Simulation summary

Calculations on polar orthorhombic (Pca2_1) ZrO$_{2}$, Al on 6.25% of cation sites, Ce on 3.12% of cation sites, compensating O vacancies on 1.56% of O sites (cell and ions relaxed to zero stress, single Zr$_{29}$Al$_{2}$CeO$_{63}$ SQS cell) with r2SCAN+rVV10 yield a CN_eff(Al) of 5.7, a mean bond length around Al of 1.957 Å, a CN_eff(Zr) of 6.5, a mean bond length around Zr of 2.137 Å, a CN_eff(Ce) of 5.8 and a mean bond length around Ce of 2.244 Å.
Calculations on rock-salt AlN co-doped with 8.33 at.% Zn and 8.33 at.% Zr (cation basis) (cell and ions relaxed to zero stress, single Al$_{40}$Zn$_{4}$Zr$_{4}$N$_{48}$ SQS cell) with r2SCAN+rVV10 yield a CN_eff(Al) of 5.9, a mean bond length around Al of 2.038 Å, a CN_eff(Zr) of 5.9, a mean bond length around Zr of 2.145 Å, a CN_eff(Zn) of 5.8 and a mean bond length around Zn of 2.140 Å.
Calculations on wurtzite Al0.75Sc0.25N with Be on 8.33% of the cation sites and O on 8.33% of the anion sites (stress-free, one quasi-random Al32Sc12Be4N44O4 cell) with r2SCAN+rVV10 yield a CN_eff(Al) of 4.0, a mean bond length around Al of 1.891 Å, a CN_eff(Be) of 3.0, a mean bond length around Be of 1.699 Å, a CN_eff(Sc) of 4.0 and a mean bond length around Sc of 2.069 Å.
With r2SCAN+rVV10, we obtain for zb-Al$_{0.75}$Sc$_{0.25}$N:Zr with Zr on 12.5% of cation sites and compensating cation vacancies on 4.17% (cell and ions relaxed to zero stress, single Al$_{28}$Sc$_{12}$Zr$_{6}$N$_{48}$ SQS cell) a CN_eff(Al) of 4.0, a mean bond length around Al of 1.910 Å, a CN_eff(Sc) of 4.0, a mean bond length around Sc of 2.081 Å, a CN_eff(Zr) of 4.0 and a mean bond length around Zr of 2.070 Å.
Calculations on layered hexagonal Al$_{0.67}$Sc$_{0.33}$N doped with 16.7 cat% B, held flat (wz (0001) in-plane lattice, ε$_{∥}$ = +2%, 1 SQS, Al$_{24}$Sc$_{16}$B$_{8}$N$_{48}$) with r2SCAN+rVV10 yield a CN_eff(Al) of 3.7, a mean bond length around Al of 1.892 Å, a CN_eff(Sc) of 4.3, a mean bond length around Sc of 2.086 Å, a CN_eff(B) of 2.5 and a mean bond length around B of 1.443 Å.
With r2SCAN+rVV10, we obtain for layered hexagonal (held flat) AlN with Sc on 41.7% of the cation sites (clamped to the wurtzite phase's (0001) plane at +2% biaxial strain, one quasi-random Al28Sc20N48 cell) a CN_eff(Al) of 4.1, a mean bond length around Al of 1.931 Å, a CN_eff(Sc) of 4.6, a mean bond length around Sc of 2.083 Å, a CN_eff(N) of 4.2 and a mean bond length around N of 1.986 Å.
Calculations on the rock-salt phase of Al$_{0.75}$Sc$_{0.25}$N containing 4.17 at.% Zn (cation basis) and 4.17 at.% O (anion basis) (cell and ions relaxed to zero stress, single Al$_{34}$Sc$_{12}$Zn$_{2}$N$_{46}$O$_{2}$ SQS cell) with r2SCAN+rVV10 yield a CN_eff(Al) of 5.8, a mean bond length around Al of 2.054 Å, a CN_eff(Sc) of 5.9, a mean bond length around Sc of 2.153 Å, a CN_eff(Zn) of 5.8 and a mean bond length around Zn of 2.136 Å.
With r2SCAN+rVV10, we obtain for layered hexagonal AlN doped with 4.17 cat% Lu, held flat (cell and ions relaxed to zero stress, single Al$_{46}$Lu$_{2}$N$_{48}$ SQS cell) a CN_eff(Al) of 4.7, a mean bond length around Al of 1.950 Å, a CN_eff(Lu) of 4.9, a mean bond length around Lu of 2.144 Å, a CN_eff(N) of 4.6 and a mean bond length around N of 1.955 Å.
Calculations on wurtzite AlN with Mg on 8.33% of the cation sites and Ti on 8.33% of the cation sites ((0001) film at -1% biaxial strain, one quasi-random Al40Mg4Ti4N48 cell) with r2SCAN+rVV10 yield a CN_eff(Al) of 4.0, a mean bond length around Al of 1.882 Å, a CN_eff(Mg) of 4.0, a mean bond length around Mg of 2.031 Å, a CN_eff(Ti) of 3.9 and a mean bond length around Ti of 1.915 Å.
Calculations on layered hexagonal Al$_{0.67}$Sc$_{0.33}$N doped with 16.7 cat% La, held flat (wz (0001) in-plane lattice, ε$_{∥}$ = -3%, 1 SQS, Al$_{24}$Sc$_{16}$La$_{8}$N$_{48}$) with r2SCAN+rVV10 yield a CN_eff(Al) of 3.5, a mean bond length around Al of 1.848 Å, a CN_eff(Sc) of 4.0, a mean bond length around Sc of 2.072 Å, a CN_eff(La) of 3.5 and a mean bond length around La of 2.322 Å.
Calculations on wz-AlN:Mg,Ti with 16.7% Mg and 16.7% Ti as percentages of all cation sites ((0001) film, ε$_{xx}$ = ε$_{yy}$ = 0%, single SQS cell (Al$_{32}$Mg$_{8}$Ti$_{8}$N$_{48}$)) with r2SCAN+rVV10 yield a CN_eff(Al) of 3.9, a mean bond length around Al of 1.894 Å, a CN_eff(Mg) of 3.9, a mean bond length around Mg of 2.049 Å, a CN_eff(Ti) of 3.9 and a mean bond length around Ti of 1.919 Å.
Calculations on wz-AlN:Mg,Hf with 8.33% Mg and 8.33% Hf as percentages of all cation sites ((0001) film, ε$_{xx}$ = ε$_{yy}$ = -3%, single SQS cell (Al$_{40}$Mg$_{4}$Hf$_{4}$N$_{48}$)) with r2SCAN+rVV10 yield a CN_eff(Al) of 4.0, a mean bond length around Al of 1.869 Å, a CN_eff(Mg) of 4.0, a mean bond length around Mg of 2.017 Å, a CN_eff(Hf) of 4.0 and a mean bond length around Hf of 2.013 Å.
Calculations on HfO$_{2}$ with the monoclinic P21/c structure and dual cation substitution by Al (12.5%) and Ta (12.5%) (cell and ions relaxed to zero stress, single Hf$_{24}$Al$_{4}$Ta$_{4}$O$_{64}$ SQS cell) with r2SCAN+rVV10 yield a CN_eff(Al) of 5.2, a mean bond length around Al of 1.928 Å, a CN_eff(Hf) of 6.6, a mean bond length around Hf of 2.113 Å, a CN_eff(Ta) of 6.4 and a mean bond length around Ta of 2.030 Å.
With r2SCAN+rVV10, we obtain for layered hexagonal AlN doped with 25 cat% Cr, held flat (cell and ions relaxed to zero stress, single Al$_{36}$Cr$_{12}$N$_{48}$ SQS cell) (remark: an electronic state is unsure) a CN_eff(Al) of 4.8, a mean bond length around Al of 1.952 Å, a CN_eff(Cr) of 4.9, a mean bond length around Cr of 2.012 Å, a CN_eff(N) of 4.8 and a mean bond length around N of 1.966 Å.
With r2SCAN+rVV10, we obtain for Mg/Hf co-substituted wurtzite-type AlN with cation fractions x_Mg = 12.5% and x_Hf = 12.5% and the dopants segregated into completely filled [0001] columns (no applied stress or strain, modeled with an Al$_{36}$Mg$_{6}$Hf$_{6}$N$_{48}$ cell) a CN_eff(Al) of 4.0, a mean bond length around Al of 1.897 Å, a CN_eff(Hf) of 4.1, a mean bond length around Hf of 2.059 Å, a CN_eff(Mg) of 3.9 and a mean bond length around Mg of 2.062 Å.
Calculations on Mg+Sn co-substituted AlN in the zinc blende structure (cation site fractions: Mg 12.5%, Sn 12.5%) (cell and ions relaxed to zero stress, single Al$_{36}$Mg$_{6}$Sn$_{6}$N$_{48}$ SQS cell) with r2SCAN+rVV10 yield a CN_eff(Al) of 4.0, a mean bond length around Al of 1.899 Å, a CN_eff(Sn) of 4.0, a mean bond length around Sn of 2.049 Å, a CN_eff(Mg) of 4.0 and a mean bond length around Mg of 2.047 Å.